When the reaction Cl(g) → Cl(surface) on Au(111) slab, initially bare, with Cl surface coverage of 1.1 atoms per square nanometre (A = 0.87 nm² per surface cell) is calculated with RPBE//r²SCAN+rVV10 (remark: r2SCAN+rVV10 missed its lab check), the mean reaction energy (from zero up to this coverage) is -1.84 eV.

We ran r²SCAN on InSb:Te (F-43m, N_Te = 9.0×10²⁰ cm⁻³, 6.25% of Sb sites) (without spin-orbit coupling, r2SCAN+rVV10 cell size and shape kept as before doping, periodically spaced neutral dopants) (remark: the same calculation in HSE06 missed its lab check) and found that its calculated change in the band gap (undoped host with as many electrons in jellium) is -0.004 eV.

We ran rev-vdW-DF2 on CoI2 on the Co/Si-terminated (110) surface of CoSi2 and found that its shortest bond from adsorbate Co to surface Si is 2.26 Å, its shortest bond from adsorbate Co to surface Co is 2.71 Å, its shortest bond from adsorbate I to surface Co is 2.60 Å and its Co-I bond length within the adsorbate is 2.62 Å.

When an O atom (in C5H7O2; bonded to 2 C) of reacted acetylacetone (enol) (split into C5H7O2 (on C) and H (on C)) on bare diamond(100) with an (2×1) reconstruction of symmetric dimers (coverage = 0.99/nm2) is calculated with r²SCAN+rVV10 (remark: other products may be lower), the shortest bond length O-C is 1.44 Å, the longest bond length O-C is 1.47 Å and the height above the adsorbate-free surface's top heavy atom is 2.5 Å.

We ran r²SCAN on Si-site Sc at the C core of the vacancy-type Frank partial dislocation in hexagonal SiC (space group P6_3mc, #186) (4H polytype, b = 1/4[0001], u = ⟨11-20⟩, stacking-fault plane (0001), lowest-energy core model found, linear defect density 1 per 12.3 Å) (remark: this method missed its lab check in Si; the clean core has a lower form, which was corrected for) and found that its binding energy to the dislocation (positive if they attract, Fermi level 0.57 eV above the valence band) is 3.33 eV and its binding energy to the dislocation (positive if they attract, Fermi level 1.74 eV above the valence band) is 2.43 eV.

We ran HSE on the vacancy-fluorine pair (V_Mg–F_O) in MgO (charge 0, spin 1/2, about C4v symmetry, nucleus: O with 5 Mg at 2.01 to 2.06 Å, 3.06 Å from the atom with the most spin, mean of 4 alike) (remark: HSE06, which gave the structure, may spread the hole too far) and found that its net p spin on the atom (in its PAW sphere) is 0.023 electrons.

When an O atom (bonded to 1 In and 2 Zn; 3.78 Å from the defect) at interstitial H (charge +1; as a hydroxyl; nearest metals Zn at 2.4 Å, Zn at 2.5 Å, Zn at 2.5 Å, Zn at 2.6 Å and Zn at 2.6 Å) in amorphous In-Zn oxide (In:Zn = 1:5) is calculated with r²SCAN (remark: not checked against measurements; a learned potential made the glass; includes a lasting rearrangement of the glass; without the cell's charged background, about 0.2 eV higher per unit of positive charge; with the core hole its sign may differ), the initial-state O 1s binding-energy shift (relative to its element's mean in the defect-free film) is -0.82 eV and the initial-state O 1s binding-energy shift (relative to the same atom without the defect) is -0.07 eV.

When a bilayer of H-MoSeTe (Se-Mo-Te from the bottom) in AbA CaC stacking (sites lettered from the bottom, anions in capitals) is calculated with optB86b-vdW (remark: not checked against measurements), the electrostatic potential step (vacuum above minus below) is 1330.4 mV, the interlayer shear mode of rigid layers is 15.3 cm-1 and the interlayer breathing mode of rigid layers is 26.9 cm-1.

We ran transition-state theory with Eckart tunneling on r²SCAN-D4//ωB97X-D3(BJ) on the gas-phase protolysis TaH3Cp2 + HBr → TaH2Cp2Br + H2 (remark: the same calculation in ωB97M-V missed its lab check on rates) and found that its log10 of the rate constant in cm³ molecule⁻¹ s⁻¹ (100 °C, high-pressure limit) is -19.6, its log10 of the rate constant in cm³ molecule⁻¹ s⁻¹ (200 °C, high-pressure limit) is -18.0, its log10 of the rate constant in cm³ molecule⁻¹ s⁻¹ (300 °C, high-pressure limit) is -17.0 and its log10 of the rate constant in cm³ molecule⁻¹ s⁻¹ (400 °C, high-pressure limit) is -16.2.

We ran LAK ΔSCF on r²SCAN geometries on an O atom (neighbours Ga at 1.87 Å (which has 4 O), In at 2.00 Å (4 O), In at 2.25 Å (5 O); 2.16 Å from the defect) at an O vacancy (charge +2; the missing O was bonded to 3 In and 1 Ga; nearest metals In at 2.3 Å, Ga at 2.4 Å, In at 2.6 Å, In at 2.8 Å and In at 3.8 Å) in amorphous In-Ga oxide (In:Ga = 1:1) (remark: not checked against measurements; a learned potential made the glass; without the cell's charged background, about 0.2 eV higher per unit of positive charge) and found that its core-level O 1s binding-energy shift (relative to its element's mean in the defect-free film) is 0.58 eV.

We ran r²SCAN on PBEsol geometries on Co randomly substituted for Cu in cubic Cu (space group Fm-3m, #225) (2.9 for every 100 sites of the host lattice, starting from ferromagnetic order) (remark: a cell was relaxed with other moments than it ended with; this functional tends to overestimate metals' moments) and found that its density of states at the Fermi level is 0.30 states/(eV atom).

When the potassium-aluminum pair (K_i–Al_Si) in alpha-quartz SiO2 (space group P3_221, #154) (charge 0, atom: K with 8 O at 2.38 to 3.01 Å, 1 Al at 2.94 Å and 1 Si at 2.97 Å, part of the defect) is calculated with HSE06 ΔSCF on r²SCAN geometries (remark: such values missed their lab check, which had only other elements), the core-level K 2p binding-energy shift (relative to interstitial K at charge +1) is -1.07 eV.